DFT results

HSEsol run on ZrAu2Al (110) surface (Fm-3m, no. 225), 9.3-Å-thick slab (remark: doubtful: it includes the strain energy of another functional's geometry) finished: surface energy per unit area = 1.59 J m-2
PET-MAD-S 1.6 (machine-learned potential) run on HfP2S6 (Fdd2, no. 43), Ge incorporated on the P sublattice, 1/8 substitution finished: substitution energy E_sub = 0.59 eV